HSE06 on r2SCAN geometries (VASP) gives Zn on Ga's site at the coherent twin boundary on (111) in GaAs [F-43m] (a rotation twin, charge -1, relative to its site in the bulk on the polar fault's lower-energy side) (remark: not checked against measurements; uncertain by about 0.005 eV from the potential step across the fault) a segregation energy E_seg (negative if favourable) in locally hexagonal stacking, 1.2 Å from the fault centre on the anion-face side of 0.002 eV, an E_seg (cubic stacking, 2.0 Å from the fault midplane toward the cation face) of 0.013 eV and a site energy E_site in cubic (ABC) stacking at a distance of 4.5 Å from the central plane of the fault in the anion-face direction of 0.000 eV.
r2SCAN (VASP) predicts that N on P's site at the intrinsic stacking fault on (111) in GaP [F-43m, No. 216] (0 charge state, referenced to the corresponding site in the bulk) (remark: not checked against measurements) has a segregation energy E_seg (negative if favourable) in locally hexagonal stacking, 0.4 Å from the fault centre on the anion-face side of 0.033 eV, a site energy ΔE in a hexagonal (h) stacking environment, 2.8 Å from the centre of the planar defect towards the cation-terminated face of 0.023 eV, a site energy E_site in cubic (ABC) stacking at a distance of 3.6 Å from the central plane of the fault in the anion-face direction of 0.015 eV, an E_seg (cubic stacking, 5.9 Å from the fault midplane toward the cation face) of 0.008 eV and a site energy E_site in cubic (ABC) stacking at a distance of 9.9 Å from the central plane of the fault in the anion-face direction of 0.001 eV.
PBEsol on rescaled r2SCAN geometries (VASP) gives Te on Ge's site at the extrinsic stacking fault on (111) in Ge [Fd-3m, No. 227] (0 charge state, referenced to the corresponding site in the bulk) (remark: not checked against measurements; the reference site may not be converged; a lower structure may be missing) a site energy at 1.2 Å from the fault center (cubic stacking) of -0.155 eV, a site energy at 2.0 Å from the fault center (hexagonal stacking) of -0.184 eV and a site energy at 5.3 Å from the fault center (cubic stacking) of -0.151 eV.
r2SCAN (VASP) predicts that S on P's site at the intrinsic stacking fault on (111) in AlP [F-43m, No. 216] (charge state +1, relative to its bulk site on the lower-energy side of the polar fault) (remark: not checked against measurements; uncertain by about 0.005 eV from the potential step across the fault) has a segregation energy E_seg (negative if favourable) in locally hexagonal stacking, 0.4 Å from the fault centre on the anion-face side of 0.043 eV, a site energy ΔE in a hexagonal (h) stacking environment, 2.8 Å from the centre of the planar defect towards the cation-terminated face of 0.008 eV, a site energy E_site in cubic (ABC) stacking at a distance of 3.6 Å from the central plane of the fault in the anion-face direction of 0.070 eV, an E_seg (cubic stacking, 5.9 Å from the fault midplane toward the cation face) of 0.001 eV and a site energy E_site in cubic (ABC) stacking at a distance of 9.9 Å from the central plane of the fault in the anion-face direction of 0.069 eV.
RPBE on rescaled PBEsol geometries gives the solute Cd on the (111) surface of Pd [Fm-3m, No. 225] (unreconstructed Pd(557), A steps ({100} microfacets), 13.4 Å wide terraces, 1 Cd atom per 8.2 Å of step edge, with respect to Cd replacing a first-layer Pd atom in the middle of the terrace) (remark: not checked against measurements) a relative energy of the solute on a step-edge Pd lattice site of -0.06 eV, a site energy of the solute embedded in the lower terrace in place of a top-layer palladium atom at the step foot of 0.09 eV, a site energy of the solute adsorbed at the step, with a bulk reservoir for the extra palladium atom of 0.08 eV and an energy of the terrace adatom site, with the extra Pd atom at its bulk chemical potential of 0.61 eV.
HSE06 on r2SCAN geometries (VASP) gives Al on C's site at the quadruple Shockley stacking fault (4,4) on (0001) in SiC [P63mc] (4H polytype, Zhdanov numbers counted towards the Si face, charge -1, relative to its cubic site in the bulk on the polar fault's lower-energy side) (remark: not checked against measurements; uncertain by about 0.01 eV from the potential step across the fault) a site energy ΔE in a hexagonal (h) stacking environment, 0.9 Å from the centre of the planar defect towards the cation-terminated face of 0.107 eV and a site energy E_site in cubic (ABC) stacking at a distance of 1.6 Å from the central plane of the fault in the anion-face direction of 0.079 eV.
HSE06 on r2SCAN geometries (VASP) gives Cd on In's site at the coherent twin boundary on (111) in InP [F-43m, No. 216] (rotation-type twin, net charge -1, vs. the equivalent bulk site on whichever side of the polar fault is lower in energy) (remark: not checked against measurements; uncertain by about 0.005 eV from the potential step across the fault) a segregation energy E_seg (negative if favourable) in locally hexagonal stacking, 1.3 Å from the fault centre on the anion-face side of 0.002 eV, an E_seg (cubic stacking, 2.1 Å from the fault midplane toward the cation face) of 0.021 eV and a site energy E_site in cubic (ABC) stacking at a distance of 4.7 Å from the central plane of the fault in the anion-face direction of -0.001 eV.
HSE06 on r2SCAN geometries (VASP) gives Ge on Sb's site at the intrinsic stacking fault on (111) in InSb [F-43m] (charge -1, relative to its site in the bulk on the polar fault's lower-energy side) (remark: not checked against measurements; uncertain by about 0.005 eV from the potential step across the fault) a segregation energy E_seg (negative if favourable) in locally hexagonal stacking, 0.5 Å from the fault centre on the anion-face side of 0.033 eV, a site energy ΔE in a hexagonal (h) stacking environment, 3.3 Å from the centre of the planar defect towards the cation-terminated face of 0.021 eV and a site energy E_site in cubic (ABC) stacking at a distance of 4.3 Å from the central plane of the fault in the anion-face direction of 0.009 eV.